BaPt5 in P6/mmm, r2SCAN structure
functional: r2SCAN
⟨vF⟩: 5.56 ×10⁵ m/s

intermetallic Mg5In2 in Ibam, r2SCAN cell and atomic positions, with b > a > c
functional: PBEsol
⟨vF⟩: 8.76 ×10⁵ m/s

NiTe (nickel telluride) in R-3m, r2SCAN-optimized geometry
functional: PBEsol
remark: without dispersion, so weakly bound layers or chains may lie too far apart
⟨vF⟩: 5.14 ×10⁵ m/s

Ni3ZnB2 (nickel zinc boride) in C2/m, r2SCAN-relaxed structure, b < c < a
functional: PBEsol
⟨vF⟩: 4.11 ×10⁵ m/s

intermetallic Zr5AlPb3 in P63/mcm, r2SCAN-optimized geometry
functional: LAK
⟨vF⟩: 3.48 ×10⁵ m/s

RhGa3 in P42/mnm, r2SCAN structure
functional: LAK
⟨vF⟩: 4.15 ×10⁵ m/s

La4B2CI5 in C2/m, r2SCAN-relaxed structure, b < c < a
functional: r2SCAN
remark: without dispersion, so weakly bound layers or chains may lie too far apart
⟨vF⟩: 5.33 ×10⁵ m/s

HfRh3 in Pm-3m, r2SCAN structure
functional: PBEsol
⟨vF⟩: 5.27 ×10⁵ m/s

Sr3Al2Si2 (strontium aluminum silicide) in Immm, crystal structure from r²SCAN, cell edges a, b, c in order of increasing length
functional: LAK
⟨vF⟩: 4.80 ×10⁵ m/s

Ca5Au4 in P21/c, r2SCAN structure, axes c < a < b
functional: LAK
⟨vF⟩: 4.38 ×10⁵ m/s

intermetallic Sr3Ir4Sn4 in I-43m, r2SCAN-optimized geometry
functional: r2SCAN
⟨vF⟩: 2.75 ×10⁵ m/s

TaRuSi in Ima2, r2SCAN structure, axes c < a < b
functional: HSE06
⟨vF⟩: 2.77 ×10⁵ m/s